{"formula": "an N dangling bond (backed by two Si) near the interface of SiO2 on Si3N4", "case": "2.9 Å into the amorphous Si3N4 from interface 2", "xc": "HISS", "remark": "one site in one model; the same calculation in HSE06 missed its lab check", "trap energy ET − EV for the 0/-1 transition, with respect to the a-Si3N4 valence band [eV]": 1.92}